- SrCa2SbO6 [P1, no. 1]: DFT-r2SCAN average electron effective mass 41.00 m_0
- Tl2SrZrSe4 [P2/m]: r²SCAN+rVV10 average electron effective mass 0.78 m_0
- CsOsHCl6 [P-1]: r²SCAN+rVV10 average electron effective mass 11.00 m_0
- Mg2RhH5 [P4/nmm, no. 129]: DFT-r2SCAN average electron effective mass 0.50 m_0
- Sm2FeN3 [Immm, no. 71]: DFT-r2SCAN average electron effective mass 0.43 m_0
- YAlIrO6 [P-31c]: DFT-r2SCAN average electron effective mass 2.80 m_0
- K2BeMnCl6 [R32, no. 155]: r²SCAN+U+rVV10 average electron effective mass 1.90 m_0
- KSm(SO4)2·H2O [P2_1/c, no. 14]: DFT-r2SCAN average electron effective mass 0.63 m_0
- SrTiGe2O7 [C2, no. 5]: DFT-r2SCAN average electron effective mass 7.80 m_0
- K2Mn3V2O8(CO3) [P6_3/m, no. 176]: r²SCAN+U average electron effective mass 8.00 m_0
- CaNi2O4 [Pbcm, no. 57]: r²SCAN+U average electron effective mass 0.98 m_0
- KNaAs3 [Fmmm, no. 69]: r²SCAN+rVV10 average electron effective mass 0.34 m_0